* Nb3MoMn8 [No. 1]: r2SCAN principal component of the electric field gradient at the molybdenum site 3.99 ×10²¹ V/m², η of the EFG at Mo 0.53, Mo quadrupolar coupling constant C_Q (absolute value) 2.12 MHz, maximum molybdenum nuclear quadrupole resonance (NQR) frequency 0.607 MHz
* Mg5In5Sn2 [No. 12]: r2SCAN abs. cross section per particle volume (small sphere in water, 400–700 nm) 5.1 μm²/μm³, abs. cross section per particle volume (small sphere in water, 700–1350 nm) 1.9 μm²/μm³
* Ba2Ga5Sn3 [P-4m2]: r2SCAN elastic modulus c11 56.2 GPa, elastic modulus c12 56.5 GPa, elastic modulus c13 26.7 GPa, elastic modulus c33 78.2 GPa, elastic modulus c44 29.4 GPa, elastic modulus c66 20.3 GPa
* SrCaGe2O6 [C2/c]: r2SCAN shifted to the HSE06 gap n (λ = 589 nm, E at 33° to a) 1.73, n_b(589 nm) 1.75, n (λ = 589 nm, E at 41° to c) 1.77
* ScCuAu2 [No. 59]: r2SCAN reflectivity at 450 nm 43 %, reflectivity at 550 nm 47 %, reflectivity at 633 nm 62 %, reflectivity at 650 nm 64 %
* Zr2TlC [P63/mmc]: r2SCAN CIELAB lightness L* 77, a* -2, CIE b* 5, C* value in CIELAB color space 5
* Y2Pd3AuGe4 [No. 115]: r2SCAN partial DOS of Y 4d states at E_F per eV and Y atom 0.52, partial DOS of Pd 4d states at E_F per eV and Pd atom 0.22, partial DOS of Au 5d states at E_F per eV and Au atom 0.13, partial DOS of Ge 4s states at E_F per eV and Ge atom 0.060, partial DOS of Ge 4p states at E_F per eV and Ge atom 0.34
* CaCu3Ga4 [P4/mmm]: r2SCAN unscreened Drude plasma energy 7.05 eV, smallest principal value of unscreened ħω_p 5.15 eV, first (lowest) plasmon energy 13.40 eV, quasi-static Q_LSPR (−ε_1/ε_2) at 633 nm 0.80, solar absorptance of an opaque sample 24 %, visible light transmittance of a 10 nm film 26 %
* Tl3Ce3ScS8 [No. 166]: r2SCAN+rVV10 principal component of the electric field gradient at the thallium site -7.95 ×10²¹ V/m², η of the EFG at Tl 0.05, principal component of the electric field gradient at the scandium site 0.48 ×10²¹ V/m², η of the EFG at Sc 0.00, Sc quadrupolar coupling constant C_Q (absolute value) 2.55 MHz, maximum scandium nuclear quadrupole resonance (NQR) frequency 0.547 MHz
* Ni2MnIrO8 [No. 65]: r2SCAN+U magnitude of the Ni spin magnetic moment with spin-orbit coupling 1.61 Bohr magnetons, magnitude of the Mn spin magnetic moment with spin-orbit coupling 2.36 Bohr magnetons, net spin magnetic moment including spin–orbit interaction 1.61 μB per formula unit
* Cs2Rb3TlF6 [No. 12]: r2SCAN b-axis electron effective mass 0.43 m0, effective electron mass at 4° to the ab-plane normal 6.6 m0, m_e* (4° from [100]) 18 m0
* CuTa2O6 [No. 47]: r2SCAN shortest Ta–O bond length 1.92 Å, shortest Cu–O bond length 1.95 Å
* TaPt2Cu [No. 59]: r2SCAN CIELAB lightness L* 78, a* 1, CIE b* -1, C* value in CIELAB color space 1
* Ca3Ni2Ge2 [No. 57]: r2SCAN cell volume per atom 20 A^3/atom
* Cu4Au3Zn4 [No. 71]: r2SCAN elastic modulus c44 73.9 GPa, elastic modulus c55 53.0 GPa, elastic modulus c66 74.3 GPa
* Sr2Ir2Ge [No. 15]: r2SCAN average Bader volume per Sr atom 18.8 Å³, average Bader volume per Ir atom 28.0 Å³, average Bader volume per Ge atom 20.9 Å³